Simulation summary

Formula; Case; Method; Remark; Result
surface reaction CH₃NC(CH₃)NC_ads → CH₂NC(CH₃)NC_ads + H_ads on single-crystal Rh(111); -; harmonic transition-state theory on rev-vdW-DF2; this method missed its lab check on barriers; "log10 k_f(200 °C) in s⁻¹ 8.1; log10 k_f(300 °C) in s⁻¹ 8.8; log10 k_f(400 °C) in s⁻¹ 9.3; log10 k_b (s⁻¹ per site, unit coverages) at 300 °C 6.6"
surface reaction MoO₂Cl₂(ads) + Al(ads) → MoO₂Cl(ads) + AlCl(ads) on Mo(110); -; harmonic transition-state theory on optB88-vdW//rev-vdW-DF2; "the same calculation in rev-vdW-DF2 missed its lab check on barriers; the barrier may be too low, as DFT didn't follow the whole path"; "log10 of the forward rate constant in s⁻¹ at 200 °C, per site at unit coverages 4.9; log10 of the forward rate constant in s⁻¹ at 300 °C, per site at unit coverages 6.3; log10 of the forward rate constant in s⁻¹ at 400 °C, per site at unit coverages 7.2; log10 k_b (s⁻¹ per site, unit coverages) at 300 °C 4.6"
the reaction CH2C(O)CCO* → CHC(O)CCO* + H* on Ir(211); -; harmonic transition-state theory on optB88-vdW//rev-vdW-DF2; the same calculation in rev-vdW-DF2 missed its lab check on barriers; "log10 k_f(200 °C) in s⁻¹ 7.8; log10 k_f(300 °C) in s⁻¹ 8.9; log10 k_f(400 °C) in s⁻¹ 9.6; log10 k_b (s⁻¹ per site, unit coverages) at 300 °C 6.9"
the reaction SiN* → N* + Si* on Ru(0001); -; harmonic transition-state theory on r²SCAN+rVV10//rev-vdW-DF2; the same calculation in rev-vdW-DF2 missed its lab check on barriers; "log10 k_f(200 °C) in s⁻¹ 8.7; log10 k_f(300 °C) in s⁻¹ 9.4; log10 k_f(400 °C) in s⁻¹ 9.8; log10 k_b (s⁻¹ per site, unit coverages) at 300 °C 3.6"
SiH₂OC(CH₃)(CHC(CH₃)(O))(a) fragmentation to acac(a) + SiH₂(a) on (111)-oriented NiSi₂ with a terminating layer of Si; acac: acetylacetonate; harmonic transition-state theory on r²SCAN+rVV10//rev-vdW-DF2; the same calculation in rev-vdW-DF2 missed its lab check on barriers; "log10 k_f(200 °C) in s⁻¹ 1.3; log10 k_f(300 °C) in s⁻¹ 3.7; log10 k_f(400 °C) in s⁻¹ 5.4; log10 k_b (s⁻¹ per site, unit coverages) at 300 °C 7.7"
CH₂CH* → CH₂* + CH* on TiSi₂(021) (C49, Si-term., a < c < b); -; harmonic transition-state theory on RPBE//rev-vdW-DF2; the barrier may be too low, as DFT didn't follow the whole path; "log10 k_f(200 °C) in s⁻¹ 3.1; log10 k_f(300 °C) in s⁻¹ 4.8; log10 k_f(400 °C) in s⁻¹ 6.0; log10 k_b (s⁻¹ per site, unit coverages) at 300 °C 2.1"
reaction Mo((CH3)3CNH)((CH3)3CN)(NH3)* → Mo((CH3)3CN)(NH3)* + (CH3)3CNH* on Mo/N-terminated β-Mo2N(001); -; harmonic transition-state theory on r²SCAN+rVV10//rev-vdW-DF2; "the same calculation in rev-vdW-DF2 missed its lab check on barriers; the program warned about an electronic state"; "log10 k_f(200 °C) in s⁻¹ 0.7; log10 k_f(300 °C) in s⁻¹ 2.9; log10 k_f(400 °C) in s⁻¹ 4.4; log10 k_b (s⁻¹ per site, unit coverages) at 300 °C 8.8"
the reaction Al(CH3)3* → Al(CH3)2* + CH3* on Al/Ni-terminated NiAl(110) precovered with 3.2 CH2CHCH2 per nm²; 0.94 nm² cell; harmonic transition-state theory on rev-vdW-DF2; "this method missed its lab check on clean surfaces' barriers; the saddle has no imaginary mode on a rigid slab; may be too fast, as any rise to the separated fragments isn't counted"; "log10 k_f(200 °C) in s⁻¹ 7.9; log10 k_f(300 °C) in s⁻¹ 8.5; log10 k_f(400 °C) in s⁻¹ 8.9; log10 of the reactive sticking coefficient at 300 °C, neglecting site blocking by the layer -5.2"
CH₂NCH₂* → CH₂NCH* + H* on the Mo/Si-terminated (110) surface of tetragonal MoSi₂; -; harmonic transition-state theory on RPBE//rev-vdW-DF2; -; "log10 k_f(200 °C) in s⁻¹ 8.1; log10 k_f(300 °C) in s⁻¹ 9.0; log10 k_f(400 °C) in s⁻¹ 9.7; log10 k_b (s⁻¹ per site, unit coverages) at 300 °C 9.0"
splitting of Co(CH₂CHCH₂)(CO)₃* into Co(CO)₃* and CH₂CHCH₂* on the CoSi₂(111) surface with silicon as the outermost layer; -; harmonic transition-state theory on r²SCAN+rVV10//rev-vdW-DF2; "the same calculation in rev-vdW-DF2 missed its lab check on barriers; an adsorbed state has a lower form, perhaps behind a barrier; DFT didn't follow the whole path"; "log10 k_f(200 °C) in s⁻¹ 3.3; log10 k_f(300 °C) in s⁻¹ 4.9; log10 k_f(400 °C) in s⁻¹ 6.1"